First-principles data

Compound & Case & Functional & Remark & Result \\
\hline
InGaZnO$_{4}$ in the amorphous state & Zn atom (bonded to 5 O; 3.53 Å from the defect) at an O vacancy holding one H (charge -1; as H on metal; the missing O was bonded to 3 In and 1 Ga; nearest metals Ga at 1.5 Å, Zn at 1.9 Å, Ga at 2.2 Å, Zn at 3.2 Å and Ga at 3.3 Å) & r²SCAN & such values missed their lab check; a learned potential made the glass; metals trap two of the electrons, and in HSE06 such forms are almost never as stable as charge +1 & electric quadrupole interaction constant C_Q(⁶⁷Zn) 28.4 MHz; EFG tensor asymmetry 0.75 \\
non-crystalline In–Ga–Zn oxide with [In]:[Ga]:[Zn] = 2:1:3 & Zn atom (bonded to 5 O; 2.94 Å from the defect) at interstitial H (charge +1; as a hydroxyl; nearest metals Zn at 2.5 Å, In at 2.7 Å, In at 2.7 Å, In at 2.7 Å and Zn at 2.9 Å) & r²SCAN & such values missed their lab check; a learned potential made the glass; includes a lasting rearrangement of the glass & electric quadrupole interaction constant C_Q(⁶⁷Zn) 13.9 MHz; EFG tensor asymmetry 0.71 \\
non-crystalline In–Ga–Zn oxide with [In]:[Ga]:[Zn] = 5:1:6 & Zn atom (bonded to 4 O; 2.85 Å from the defect) at an O vacancy holding one H (charge +1; as H on metal; the missing O was bonded to 1 In, 1 Ga and 1 Zn; nearest metals Ga at 1.8 Å, In at 2.0 Å, Zn at 2.8 Å, In at 3.4 Å and Zn at 3.7 Å) & LAK on r2SCAN geometries & such values missed their lab check; a learned potential made the glass & electric quadrupole interaction constant C_Q(⁶⁷Zn) 26.1 MHz \\
non-crystalline In–Ga–Zn oxide with [In]:[Ga]:[Zn] = 10:1:1 & Zn atom (bonded to 4 O at 1.89 to 2.06 Å), quenched structure 3, no defects & r2SCAN with semicore states & such values missed their lab check; a learned potential made the glass & electric quadrupole interaction constant C_Q(⁶⁷Zn) 21.9 MHz \\
non-crystalline In–Ga–Zn oxide with [In]:[Ga]:[Zn] = 2:3:1 & Zn atom (bonded to 4 O; 3.77 Å from the defect) at an O vacancy (charge 0; the missing O was bonded to 1 In and 3 Ga; nearest metals In at 1.8 Å, Ga at 2.0 Å, Ga at 2.3 Å, Ga at 2.3 Å and Zn at 3.5 Å) & LAK on r2SCAN geometries & such values missed their lab check; a learned potential made the glass & electric quadrupole interaction constant C_Q(⁶⁷Zn) -27.9 MHz \\
amorphous Ga-Zn-O with Ga:Zn = 1:5 & Zn atom (bonded to 4 O at 1.95 to 2.12 Å), quenched structure 2, no defects & r²SCAN & such values missed their lab check; a learned potential made the glass & electric quadrupole interaction constant C_Q(⁶⁷Zn) -19.5 MHz; EFG tensor asymmetry 0.70 \\
non-crystalline In–Ga–Zn oxide with [In]:[Ga]:[Zn] = 1:3:6 & Zn atom (bonded to 4 O; 3.80 Å from the defect) at an O vacancy holding two H (charge +2; as one H on metal and a hydroxyl; the missing O was bonded to 1 In, 1 Ga and 2 Zn; nearest metals Ga at 1.9 Å, Zn at 2.0 Å, Zn at 2.2 Å, In at 3.1 Å and Ga at 3.5 Å) & r²SCAN & such values missed their lab check; a learned potential made the glass; the sign means little, as η is near 1 & electric quadrupole interaction constant C_Q(⁶⁷Zn) 13.5 MHz; EFG tensor asymmetry 0.94 \\
amorphous In-Ga-Zn oxide (In:Ga:Zn = 1:1:4) & Zn atom (bonded to 4 O; 3.82 Å from the defect) at an O vacancy holding two H (charge 0; as two H on metals; the missing O was bonded to 4 Zn; nearest metals Zn at 1.9 Å, Zn at 2.0 Å, Zn at 2.1 Å, Zn at 2.1 Å and Zn at 3.7 Å) & r²SCAN & such values missed their lab check; a learned potential made the glass; includes a lasting rearrangement of the glass & electric quadrupole interaction constant C_Q(⁶⁷Zn) 25.7 MHz; EFG tensor asymmetry 0.35 \\
amorphous In-Zn-O with In:Zn = 1:2 & Zn atom (bonded to 4 O; 3.91 Å from the defect) at interstitial H (charge -1; as H on metal; nearest metals In at 1.9 Å, In at 1.9 Å, In at 3.1 Å, Zn at 3.1 Å and Zn at 3.2 Å) & HSE06 on r2SCAN geometries & such values missed their lab check; a learned potential made the glass; usually not the lowest form at this charge & electric quadrupole interaction constant C_Q(⁶⁷Zn) -17.1 MHz \\
amorphous In-Ga-Zn oxide (In:Ga:Zn = 4:2:3) & Zn atom (bonded to 4 O; to 3 O without the defect; 2.46 Å from the defect) at interstitial H (charge -1; as a hydroxyl; nearest metals Ga at 2.4 Å, Zn at 2.5 Å, Ga at 2.8 Å, Ga at 2.9 Å and In at 3.0 Å) & LAK on r2SCAN geometries & such values missed their lab check; a learned potential made the glass; it may ionize in a larger cell; metals trap two of the electrons, and in HSE06 such forms are almost never as stable as charge +1; includes a lasting rearrangement of the glass & electric quadrupole interaction constant C_Q(⁶⁷Zn) -27.3 MHz \\
non-crystalline In–Ga–Zn oxide with [In]:[Ga]:[Zn] = 1:1:2 & Zn atom (bonded to 4 O; 2.62 Å from the defect) at an O vacancy (charge +2; the missing O was bonded to 1 In, 1 Ga and 2 Zn; nearest metals Zn at 2.4 Å, In at 2.4 Å, Zn at 2.6 Å, Ga at 2.8 Å and Ga at 3.6 Å) & LAK on r2SCAN geometries & such values missed their lab check; a learned potential made the glass; includes a lasting rearrangement of the glass & electric quadrupole interaction constant C_Q(⁶⁷Zn) -28.5 MHz \\
non-crystalline In–Ga–Zn oxide with [In]:[Ga]:[Zn] = 2:1:2 & Zn atom (bonded to 4 O; 3.97 Å from the defect) at an O vacancy (charge 0; the missing O was bonded to 1 In, 1 Ga and 1 Zn; nearest metals Ga at 1.6 Å, Zn at 1.6 Å, In at 2.0 Å, In at 3.5 Å and Ga at 3.6 Å) & LAK on r2SCAN geometries & such values missed their lab check; a learned potential made the glass & electric quadrupole interaction constant C_Q(⁶⁷Zn) 15.5 MHz \\
non-crystalline In–Ga–Zn oxide with [In]:[Ga]:[Zn] = 2:1:1 & Zn atom (bonded to 4 O; 3.83 Å from the defect) at an O vacancy (charge 0; the missing O was bonded to 2 In and 1 Ga; nearest metals Ga at 1.6 Å, In at 1.7 Å, In at 2.2 Å, Zn at 3.8 Å and In at 3.9 Å) & LAK on r2SCAN geometries & such values missed their lab check; a learned potential made the glass & electric quadrupole interaction constant C_Q(⁶⁷Zn) -16.8 MHz \\
amorphous In-Zn-O with In:Zn = 1:3 & Zn atom (bonded to 4 O at 1.93 to 1.98 Å) (the higher in coupling of 2 such), quenched structure 2, no defects & r2SCAN with semicore states & such values missed their lab check; a learned potential made the glass & electric quadrupole interaction constant C_Q(⁶⁷Zn) 8.8 MHz \\
amorphous Ga-Zn oxide (Ga:Zn = 1:2) & Zn atom (bonded to 4 O; 3.73 Å from the defect) at an O vacancy holding one H (charge -1; as H on metal; the missing O was bonded to 1 Ga and 3 Zn; nearest metals Zn at 1.5 Å, Zn at 1.6 Å, Zn at 1.8 Å, Zn at 2.0 Å and Zn at 3.3 Å) & HSE06 on r2SCAN geometries & such values missed their lab check; a learned potential made the glass; metals trap two of the electrons, and in HSE06 such forms are almost never as stable as charge +1 & electric quadrupole interaction constant C_Q(⁶⁷Zn) 12.3 MHz \\